Computed values

Formula	Space group	Case	Theory	Surface energy [J/m2]
V2TaMoC4	C2/m	(010) surface, 7.5 Å film	r2SCAN	3.14